## Re2SSe2Te (space group P3m1)
rev-vdW-DF2 results
ρ_calc: 9.253 g/cm3
mean nearest-neighbor separation: 2.517 Å
a: 3.324 Å
unit-cell parameter c: 12.94 Å
mean Re-site bond distance (CN = 6): 2.553 Å